DFT results

[PBEsol+DMFT] Nb2HfCN2 (space group Immm), on the lattice of HfZr2CN2: max. long-lived d moment (PM state) = 0.033 μB, largest instantaneous d-shell magnetic moment = 1.637 μB, mass enhancement m*/m = 1.095
[DFT (r2SCAN)] orthorhombic iron ditelluride, at 4.5 GPa: Debye temperature (elastic) = 390.1 K